Compound & Symmetry & Case & Functional & Result \\
\hline
orthorhombic barium silver chromium selenide (BaAg2CrSe4) & I222, no. 23 & - & r2SCAN+rVV10 & ΔE_f -0.82 eV atom⁻¹ \\
tetragonal copper titanium niobium sulfide (Cu6TiNbS8) & P-4m2, no. 115 & - & r2SCAN & imaginary part of the dielectric constant due to interband transitions at 3 eV 6.7; imaginary part of the dielectric constant due to interband transitions at 5 eV 3.5 \\
triclinic FGdO3Se & P-1, no. 2 & - & r2SCAN & computed E_g^dir 4.54 eV \\
tetragonal Ni2IrSn intermetallic & P4/mmm, no. 123 & 119Sn nuclear gamma resonance (NGR) spectrum & r2SCAN & Sn isomer shift relative to CaSnO3 or SnO2 1.29 mm/s; Sn quadrupole splitting -0.59 mm/s; main component V_zz of the EFG tensor at Sn 7.18 ×10²¹ V/m²; asymmetry parameter η of the Sn EFG tensor 0.00 \\